Computed values

We ran LDA (VWN) on scandium gallium oxide (ScGaO$_{3}$) in Pnma, No. 62 (-1.5% uniaxial strain along [001]) and found that its computed E$_{gap}$ is 4.08 eV. When Si$_{3}$GeSn$_{2}$ in Imm2, No. 44 (-2% uniaxial strain along [010]) is calculated with GGA-PBEsol (remark: doubtful: the gap is so narrow that the bands may be crossed or inverted), the computed E$_{gap}$ is 0.07 eV.